Calculated properties

Crystal	Symmetry	Case	Functional	Remark	ΔE relative to the P3m1 ordered structure (20% unlike pairs) [meV/atom]
Y2LuScO6	P3m1	P3m1 configuration, 40% heteroatomic pairs	PBE	-	-4.184
CdHgZn2Se4	P3m1	P3m1 order with 40% unlike pairs	PET-OMAD-S (machine-learned potential)	-	-0.800
Ge2BiGaTe5	P3m1	P3m1 configuration, 10% heteroatomic pairs	LDA	doubtful: it includes the strain energy of another functional's geometry	8.974
ordered In0.25Ga0.25Sc0.5N	P3m1	P3m1 configuration, 10% heteroatomic pairs	PBEsol	-	-8.154
YGe2SbTe5	P3m1	P3m1 configuration, 10% heteroatomic pairs	PBE	doubtful: it includes the strain energy of another functional's geometry	63.33
ordered Cd0.5Hg0.25Zn0.25Te	P3m1	P3m1 configuration, 10% heteroatomic pairs	Stillinger-Weber (force field)	-	-0.077
PbGe2SnTe5	P3m1	P3m1 order with 30% unlike pairs	PBE	doubtful: it includes the strain energy of another functional's geometry	2.171
In4PAs2Sb	P3m1	P3m1 order with 30% unlike pairs	AM05	doubtful: it includes the strain energy of another functional's geometry	0.203
ordered WSe0.5Te1.5	P-3m1	P-3m1 configuration, 20% heteroatomic pairs	LDA	doubtful: it includes the strain energy of another functional's geometry	1.284
Ge2BiAsTe5	P3m1	P3m1 configuration, 10% heteroatomic pairs	HSEsol	doubtful: it includes the strain energy of another functional's geometry	17.83
ordered In0.5Ga0.25Al0.25N	P3m1	P3m1 configuration, 40% heteroatomic pairs	PET-OMAD-S (machine-learned potential)	-	-3.154
SnGe5Si2	P3m1	P3m1 order with 10% unlike pairs	AM05	-	0.011